Computed values

PET-OMat-S (machine-learned potential) run on TaAg4W3 (space group Im-3m) finished: stiffness matrix element C11 = 80.34 GPa, stiffness matrix element C12 = 240.6 GPa, stiffness matrix element C44 = 119.0 GPa, max. Γ phonon freq. (computed cell) = 193.1 cm^-1
r2SCAN run on wurtzite InSb, (11-20) surface plane, thickness t = 9.4 Å finished: specific surface energy = 0.38 J/m^2
PBEsol run on Cs2MnH5F (space group I4mm) finished: electron effective mass m* = 2.94 m_0
PBEsol run on Hf2SnSiO8 (space group I-4m2), point defect V(Hf)^× (4-fold site), 24-site supercell, all Δμ = 0 relative to the elemental phases finished: defect formation enthalpy ΔH_f = 17.19 eV
HSE06 run on SnS, sheet finished: calculated band-gap energy = 1.98 eV
r²SCAN+D3(BJ) run on 3R-GaSe, nanosheet, 1L finished: electron effective mass m* = 0.17 m_0
PBE run on AuCu2Sn (space group Ama2), (100) surface plane, thickness t = 6.7 Å finished: work function φ = 4.51 eV
LDA run on hexagonal Na3Bi (space group P63/mmc), (0001) surface, 14.4 Å film finished: E_vac − E_VBM = 2.59 eV
PBEsol run on SiC (space group R-3m), (11-20) surface plane, thickness t = 13.9 Å finished: work function φ = 4.87 eV [lab value: SiC (phase not stated): work function 3.5 eV (thermionic emission)]
LDA run on YSc2N3 (space group P4/mmm) finished: cell length a = 3.246 Å, c = 13.70 Å
PBE run on Al2AsSb (space group P3m1), point defect P(As), 1 of 9 replaced finished: cell length a = 4.207 Å, c = 6.928 Å, doped-site bond distance d_avg, averaged over the 4 nearest neighbours = 2.459 Å, change in average atomic volume = -0.652 %
PBEsol run on In4GaSb5 (space group Imm2), (100) surface plane, thickness t = 9.1 Å finished: average nearest-neighbor distance = 2.742 Å, vertical distance between the film's topmost and bottommost nuclei = 7.612 Å, smallest interatomic separation = 2.634 Å